Simulation summary

C14H30Cl2N4O8 (space group P1), pressurized to 3 GPa; HSE06+D3(BJ); calculated lowest direct band-gap energy E_dir: 6.313 eV
NaNbO3 (space group Pm-3m); PBEsol (remark: without LO-TO splitting); highest Γ-point phonon frequency: 536 cm^-1